DFT results

Within r²SCAN+U, MnV$_{2}$O$_{7}$ (C2) (element: Mg) is found to have a calculated band gap once filled with Mg of 1.59 eV.